First-principles data

CoSeS in Pmn2₁, orthorhombic by r²SCAN -> C44 69.3 GPa, C55 59.2 GPa, C66 33.7 GPa
Ca₂InBi₆ in C2/m, monoclinic by r2SCAN+rVV10 -> C44 31.6 GPa, C55 14.2 GPa, C66 13.9 GPa, C15 13.5 GPa, C25 -6.0 GPa, C35 4.8 GPa